Computed values

bare Ru(0001) surface, surface Ru atom (bonded to 9 Ru, and to N of the adsorbate; 0.1 Å above the adsorbate-free surface's top heavy atom; one of 2 alike) beside intact adsorbed Ti(NMe2)4, surface coverage 0.99 nm⁻²
functional: RPBE ΔSCF on r2SCAN+rVV10 geometries
remark: its lab check passed, but had no case like this
core-level Ru 3d5/2 binding energy (from the Fermi level, calibrated to one measured line): 279.83 eV
core-level Ru 3d5/2 binding-energy shift (relative to the substrate's own line): -0.17 eV

bare RuAl(110), surface Ru atom (bonded to 6 Al and 4 Ru, and to Cl and W of the adsorbate; 0.2 Å above the adsorbate-free surface's top heavy atom; one of 2 alike) beside intact adsorbed WOCl4, coverage 1.00 per nm²
functional: RPBE ΔSCF on r2SCAN+rVV10 geometries
remark: its lab check passed, but had no case like this; its calibration, in a metal, may not carry over; at best metastable, as a reacted form is lower
core-level Ru 3d5/2 binding energy (from the Fermi level, calibrated to one measured line): 278.96 eV